At the r²SCAN level, MgZr4N5 in I4/m shows a G of 168 GPa and a Young's modulus (Y) of 409 GPa.

According to r²SCAN, eta-carbide Mo4Co2C has a G of 136 GPa and a Young's modulus (Y) of 351 GPa.

According to r²SCAN, skutterudite SrRu4Sb12 has a G of 52 GPa and a Young's modulus (Y) of 133 GPa.

At the r²SCAN level, TiGe2O6 in P-31m shows a G of 149 GPa and a Young's modulus (Y) of 372 GPa.

According to r²SCAN, Co5B16 in No. 51 has a G of 187 GPa and a Young's modulus (Y) of 457 GPa.

At the r²SCAN level, RhSb2 in P21/c shows a G of 68 GPa and a Young's modulus (Y) of 171 GPa.

According to LDA, LiRu3Al4 in No. 47 has a G of 97 GPa and a Young's modulus (Y) of 246 GPa.

At the r²SCAN level, Zr6Ru7Al16 in No. 225 shows a G of 77 GPa and a Young's modulus (Y) of 198 GPa.

At the r²SCAN level, W2As3 in C2/m shows a G of 86 GPa and a Young's modulus (Y) of 215 GPa.

At the r²SCAN level, Zr2Mn3Os in No. 194 shows a G of 79 GPa and a Young's modulus (Y) of 198 GPa.

At the r²SCAN+rVV10 level, Sc10Ge3Sb3 in No. 38 shows a G of 61 GPa and a Young's modulus (Y) of 148 GPa.

According to GGA-PBEsol, V6C5 in P3112 has a G of 189 GPa and a Young's modulus (Y) of 457 GPa.